Task: estimate the r2SCAN meta-GGA result for an ordered alloy with Mg on 1 of 16 Cu sites in Cu (space group Fm-3m) (neutral Cu15Mg cell of symmetry Im-3m, in tension along [110], other stresses relaxed).
Answer: transverse strain (perpendicular to the load and to [001], at 1% tensile strain) 0.2 %, transverse strain (perpendicular to the load and to [001], at 2.5% tensile strain) 0.5 %, transverse strain (perpendicular to the load and to [001], at 5% tensile strain) 1.0 %, transverse strain (perpendicular to the load and to [001], at 6.2% tensile strain) 1.5 %, transverse strain (perpendicular to the load and to [001], at 7% tensile strain) 1.8 % and transverse strain (perpendicular to the load and to [001], at 7.5% tensile strain) 1.9 %